Simulation summary

Formula; Case; Theory; Remark; (+/-) charge transition level below the CBM [eV]
N_O defect in amorphous InGaZnO4 with a low mass density of 5.53 g cm⁻³; at an O site originally bonded to Ga at 1.83 Å, Zn at 1.98 Å, In at 2.16 Å, Zn at 2.49 Å; HSE06; "a learned potential made the glass; not checked against measurements, and a related check on crystals missed; the RPA puts such levels lower in energy; one site in one model"; 1.10